Formula	Case	Functional	Remark	Isotropic ³¹P hyperfine coupling a [MHz]	Axial ³¹P hyperfine coupling b (A∥ = a + 2b) [MHz]
cubic GaP	Ga$_\text{i}$, charge +2, spin 1/2, about Td symmetry, nucleus: P with 4 Ga at 2.33 to 2.37 Å, 4.57 Å from the atom with the most spin, mean of 12 alike	PBEsol on HSE06 geometries	the isotropic part lacks core polarization; in a test radical the isotropic part was over 25% off the all-electron value	10.2	2.07